Computed values

| Compound | Symmetry | Functional | Result |
|---|---|---|---|
| Cu3GeO4 | I-42m | r2SCAN+U | volume-normalised absorption cross-section of a small spherical particle in water over 400–700 nm 6.8 μm²/μm³; volume-normalised absorption cross-section of a small spherical particle in water over 700–1350 nm 12 μm²/μm³ |
| Y2CoPdO6 | P21/c | r2SCAN+U | largest on-site spin moment (sphere-integrated) 2.52 μ_B; energy of the most stable non-altermagnetic spin configuration with respect to the most stable altermagnetic one -3.1 meV per magnetic atom |